Formula & Case & Functional & Remark & C_Q (e²qQ/h) of ¹¹⁵In [MHz] & η (EFG) \\
\hline
amorphous In-Zn oxide (In:Zn = 2:1) & In atom (bonded to 6 O; 3.72 Å from the defect) at interstitial H (charge +1; as a hydroxyl; nearest metals In at 2.6 Å, In at 2.6 Å, In at 2.9 Å, In at 3.4 Å and In at 3.5 Å) & r2SCAN meta-GGA & such values missed their lab check, which had only other elements; a learned potential made the glass; the sign means little, as η is near 1 & -276 & 0.91 \\